Compound  Symmetry  Case  Functional  Remark  Result
Bi2Sb2Te5Se  Cm, #8  nanosheet, 2-layer slab  HSE  doubtful  VBM depth below vacuum 5.4 eV
CaRh2O4  Fd-3m  F substituting for O, 12.5% F  PW91  doubtful  calculated widest gap in the density of states around E_F 0.258 eV